Crystal  System  Method  Remark  Result
CHCCHCC(ads) → CCCHCC(ads) + H(ads) on NiAl(110) with mixed Al/Ni termination  -  rev-vdW-DF2  not checked against measurements  reaction energy (each species adsorbed separately) 0.24 eV
*Al(CH3CH(CH2)CH3)3 + *RhCl(CO)2 → *Al(CH3CH(CH2)CH3)3Cl + *Rh(CO)2 step over the Al–Rh-terminated RhAl (110) facet  -  rev-vdW-DF2  this method puts whole depositions too far uphill  reaction energy (each species adsorbed separately) -0.36 eV
reaction Ti(CH3NCH2)* → Ti* + CH3NCH2* on Si-terminated TiSi(210) (axes b < c < a)  -  RPBE//rev-vdW-DF2  this method puts whole depositions too far uphill  reaction energy (each species adsorbed separately) 0.93 eV
elementary step CH3NCH* + * → CH3NC* + H* on Cu(111)  -  r2SCAN+rVV10//rev-vdW-DF2  not checked against measurements  reaction energy (each species adsorbed separately) 0.04 eV
the reaction cymene* + O* → cyclo[C(CH(CH3)2)CHCHC(CH2)CHCH]* + OH* on Ru(0001)  cymene: p-cymene  optB88-vdW//rev-vdW-DF2  not checked against measurements  reaction energy (each species adsorbed separately) 0.18 eV
elementary step SiH2Cl* + * → SiHCl* + H* on W(110)  -  r2SCAN+rVV10//rev-vdW-DF2  not checked against measurements  reaction energy (each species adsorbed separately) -0.49 eV
2×1-reconstructed Si(001) with unrebonded SB steps, otherwise H-terminated  reaction SiHCl(g) → SiHCl* (addition to dangling bonds; the Si atom bridges the two sites) at two neighbouring atoms of a step's edge (bare Si and bare Si), periodic surface cell, 4.73 nm²  HSE06-D3(BJ)//r2SCAN+rVV10  not checked against measurements  reaction energy (from the separated reactants to the product) -3.75 eV
reaction Al(CH3CH(CH2)CH3)* + H* → Al* + CH3CH(CH3)CH3* on Al-terminated γ-TiAl(110)  -  RPBE//rev-vdW-DF2  this method puts whole depositions too far uphill  reaction energy (each species adsorbed separately) 0.69 eV